Calculated properties

Compound  Symmetry  Theory  Result
NiCr3S6  R-3  r²SCAN  average frequency weighted by the Ni partial VDOS 131 cm⁻¹; average frequency weighted by the Cr partial VDOS 209 cm⁻¹; average frequency weighted by the S partial VDOS 258 cm⁻¹
B6Ba2MnO12  R-3  r2SCAN+U  average frequency weighted by the Ba partial VDOS 99 cm⁻¹; average frequency weighted by the Mn partial VDOS 184 cm⁻¹; average frequency weighted by the B partial VDOS 908 cm⁻¹; average frequency weighted by the O partial VDOS 517 cm⁻¹
N2PtSr2  I4/mmm  r²SCAN  average phonon frequency 238 cm⁻¹; Debye temp. (from avg. phonon frequency) 457 K; largest phonon band gap 271 cm⁻¹; zero-point vibrational energy 44.3 meV/atom; specific heat at constant volume at 298 K 0.272 J g⁻¹ K⁻¹
PbSe2  Pa-3  r2SCAN+rVV10  average frequency weighted by the Pb partial VDOS 59 cm⁻¹; average frequency weighted by the Se partial VDOS 116 cm⁻¹
BaCu2Se4Sn  Ama2  r2SCAN+rVV10  average frequency weighted by the Ba partial VDOS 83 cm⁻¹; average frequency weighted by the Cu partial VDOS 112 cm⁻¹; average frequency weighted by the Sn partial VDOS 141 cm⁻¹; average frequency weighted by the Se partial VDOS 141 cm⁻¹
tetragonal Mn3Ge  I4/mmm  r²SCAN  average frequency weighted by the Mn partial VDOS 206 cm⁻¹; average frequency weighted by the Ge partial VDOS 179 cm⁻¹
NY5  R-3m  r²SCAN  average frequency weighted by the Y partial VDOS 125 cm⁻¹; average frequency weighted by the N partial VDOS 344 cm⁻¹
Mg2N3V  Cmc21  r²SCAN  average frequency weighted by the Mg partial VDOS 312 cm⁻¹; average frequency weighted by the V partial VDOS 380 cm⁻¹; average frequency weighted by the N partial VDOS 539 cm⁻¹